First-principles data

tetragonal Sc4SiSe3 in I4/mmm; r2SCAN+rVV10; compression modulus: 88 GPa
monoclinic ScTa2C3 in C2/m; r2SCAN; compression modulus: 279 GPa
orthorhombic Lu3HgSn6 in Cmmm; r2SCAN+rVV10; compression modulus: 71 GPa
orthorhombic Cr3Al2B4 in Immm; r2SCAN; compression modulus: 211 GPa
cubic Zn8Te7Se in F-43m; r2SCAN+rVV10; compression modulus: 54 GPa
Mg2HgCdS4 in I-42m; PBEsol; compression modulus: 59 GPa
orthorhombic La2InSi2 in Pbam; r2SCAN; compression modulus: 64 GPa
orthorhombic TiMoB in Cmcm; r2SCAN; compression modulus: 233 GPa
Mg2Si5N8 in Cc; r2SCAN; compression modulus: 165 GPa
triclinic Lu11Y12ZrO26(O2)11 in P1; r2SCAN; compression modulus: 165 GPa
cubic YRuGa3 in Pm-3m; r2SCAN; compression modulus: 121 GPa
tetragonal Sm3Si6N11 in P4bm; r2SCAN; compression modulus: 159 GPa
tetragonal cadmium diarsenide in I4122; r2SCAN; compression modulus: 44 GPa
hexagonal perovskite Ba5Ta4O15; r2SCAN+rVV10; compression modulus: 133 GPa
monoclinic ZnIn2SeS3 in P2/m; r2SCAN+rVV10; compression modulus: 45 GPa
tetragonal La4Cu3Sb8 in I-42m; r2SCAN+rVV10; compression modulus: 70 GPa
Mg4PdGa in I422; r2SCAN; compression modulus: 64 GPa
Ba2LaPd9 in R-3m; r2SCAN; compression modulus: 103 GPa
tetragonal Mg2Rh4GaGe in P4/mmm; r2SCAN; compression modulus: 179 GPa
tetragonal NdBi2O4Cl in P4/mmm; r2SCAN; compression modulus: 73 GPa
triclinic K4MnO4 in P-1; r2SCAN+U; compression modulus: 41 GPa
monoclinic Ba2O(SeO4) in P21/c; r2SCAN+rVV10; compression modulus: 50 GPa
hexagonal BaSn3O4 in P-62c; r2SCAN; compression modulus: 40 GPa
triclinic Mg8Hg3RuS12 in P1; r2SCAN; compression modulus: 60 GPa